Simulation summary

[scalar-relativistic CCSD(T)] pair of neutral La atoms in vacuum, lowest electronic state found, relative to the separated-atom limit (remark: not checked against measurements): interaction energy (2.6 Å apart) = -2.024 eV